r2SCAN+rVV10 predicts that Hg$_{3}$BeSe$_{4}$ (No. 121) has an electrons' distance to the next band at their edge of 2.23 eV, a holes' least distance to the next band, among the states near their edge of 0.00 eV, a hole mass in the lightest direction of 0.55 mₑ, a hole mass in the heaviest direction of 0.59 mₑ, a distance from the holes' edge to the other spin's of 0.00 eV and a holes' distance to the next band at their edge of 0.00 eV.

r2SCAN+rVV10 gives Sr$_{5}$Sb$_{2}$O$_{2}$ (No. 46) an electrons' distance to the next band at their edge of 0.02 eV, a holes' least distance to the next band, among the states near their edge of 0.02 eV, a hole mass in the lightest direction of 0.36 mₑ, a hole mass in the heaviest direction of 3.09 mₑ, a distance from the holes' edge to the other spin's of 0.00 eV and a holes' distance to the next band at their edge of 0.02 eV.

DFT (r2SCAN) gives zinc-blende BePo (F-43m) an electrons' distance to the next band at their edge of 0.86 eV, a holes' least distance to the next band, among the states near their edge of 0.00 eV, a hole mass in the lightest direction of 0.37 mₑ, a hole mass in the heaviest direction of 0.37 mₑ, a distance from the holes' edge to the other spin's of 0.00 eV and a holes' distance to the next band at their edge of 0.00 eV.

DFT (r2SCAN) predicts that RbAlS3 (Cc) has an electrons' distance to the next band at their edge of 0.31 eV, a holes' least distance to the next band, among the states near their edge of 0.25 eV, a hole mass in the lightest direction of 1.83 mₑ, a hole mass in the heaviest direction of 3.05 mₑ, a distance from the holes' edge to the other spin's of 0.00 eV and a holes' distance to the next band at their edge of 0.43 eV.

r2SCAN+rVV10 gives KTlGeSe$_{3}$ (No. 12) an electrons' distance to the next band at their edge of 1.09 eV, a holes' least distance to the next band, among the states near their edge of 0.08 eV, a hole mass in the lightest direction of 0.63 mₑ, a hole mass in the heaviest direction of 3.88 mₑ, a distance from the holes' edge to the other spin's of 0.00 eV and a holes' distance to the next band at their edge of 0.35 eV.

DFT (r2SCAN) gives zinc-blende GaP (F-43m) an electrons' distance to the next band at their edge of 0.58 eV, a holes' least distance to the next band, among the states near their edge of 0.00 eV, a hole mass in the lightest direction of 0.40 mₑ, a hole mass in the heaviest direction of 0.40 mₑ, a distance from the holes' edge to the other spin's of 0.00 eV and a holes' distance to the next band at their edge of 0.00 eV. In experiments on GaP (F-43m), the hole mass is 0.5 m_e (298 K).

r2SCAN+rVV10 predicts that Bi$_{2}$Ge$_{2}$S$_{5}$ (No. 164) has an electrons' distance to the next band at their edge of 0.87 eV, a holes' least distance to the next band, among the states near their edge of 0.51 eV, a hole mass in the lightest direction of 0.35 mₑ, a hole mass in the heaviest direction of 0.60 mₑ, a distance from the holes' edge to the other spin's of 0.00 eV and a holes' distance to the next band at their edge of 1.52 eV.

r2SCAN+rVV10 gives SnGe$_{2}$O$_{6}$ (No. 15) an electrons' distance to the next band at their edge of 3.25 eV, a holes' least distance to the next band, among the states near their edge of 0.08 eV, a hole mass in the lightest direction of 1.75 mₑ, a hole mass in the heaviest direction of 7.23 mₑ, a distance from the holes' edge to the other spin's of 0.00 eV and a holes' distance to the next band at their edge of 0.14 eV.